Calculated properties

According to rVV10, MoMnRuZn (F-43m) (on the lattice of MoMnFeZn) has a magnetic moment of 0.18 μ_B/atom.
According to PET-OMat-S (machine-learned potential), Ag2 Ce1 N2 (P-3m1) (remark: without LO-TO splitting) has an ω_max(Γ) of 416 cm^-1.
At the GGA-PBEsol level, Mg2GeS4 (P-3m1) shows a bulk modulus B0 of 55 GPa.
According to r²SCAN, Ag3AsO4 (P-43n) has a unit-cell parameter a of 6.144 Å, a theoretical density of 6.622 g/cm^3 and a mean NN distance of 1.959 Å. Experiment gives it a = 6.132 Å (H2_1, 90 K, diffraction) and a density of 6.657 g/cm³.